{"compound": "layered hexagonal (held flat) AlN with Lu on 16.7% of the cation sites", "system": "clamped to the wurtzite phase's (0001) plane at +1% biaxial strain, one quasi-random Al40Lu8N48 cell", "method": "r²SCAN", "remark": "not checked against measurements", "lattice constant a [Å]": 3.243, "lattice constant c [Å]": 4.525}
{"compound": "perovskite SrTiO3", "system": "(111) film clamped to the lattice of SrIrO3, space group Cc, pseudocubic axes a ≤ b ≤ c", "method": "DFT-LDA", "remark": "not checked against measurements", "lattice constant a [Å]": 3.869, "lattice constant b [Å]": 3.871, "lattice constant c [Å]": 3.871, "volume per formula unit [Å³]": 57.96, "mean bond angle at the anions that join octahedra [degrees]": 170.1, "largest deviation of a cell angle from 90° [degrees]": 0.7}